According to r2SCAN meta-GGA, LaMg6Ge2 (space group P-3m1) has a mean atomic volume of 22 A^3/atom.
At the r2SCANh level, MgZn2S3 (space group Cmc21) shows a calculated E_g^dir of 3.90 eV, a D_calc of 3.38 g cm⁻³ and a signed distance to the hull of all other phases (positive above) of 17 meV atom⁻¹.
At the r2SCAN+rVV10 level, MgGa2SnN4 (space group Pc) shows a formation energy from the elements of -0.6 eV atom⁻¹.
At the r2SCAN+rVV10 level, a neutral Tl vacancy in TlSbTe2 (space group R-3m) shows a change in net spin moment caused by a single vacancy of 0.00 μB.
According to r2SCAN+rVV10, ZrSnO3 (space group R-3) has a mean atomic volume of 17 A^3/atom.
According to r2SCAN meta-GGA, a dilute Y impurity in Mn3FeSi4 (space group R3) has a Fe-site substitutional solution enthalpy of Y of 2.49 eV, an enthalpy of solution of Y substituting for Fe at the solubility limit of 4.32 eV and a ΔV per Y-for-Fe substitution of 17.2 Å3.
At the r2SCAN meta-GGA level, Ta11Cr4 (space group P42/mnm) shows a bulk elastic modulus of 183 GPa.
At the r2SCAN meta-GGA level, ordered Ba0.5Sr0.5HfO3 (space group Fm-3m) shows a D_calc of 7.88 g cm⁻³, a signed distance to the hull of all other phases (positive above) of 23 meV atom⁻¹ and a cohesive energy E_c of 6.99 eV atom⁻¹.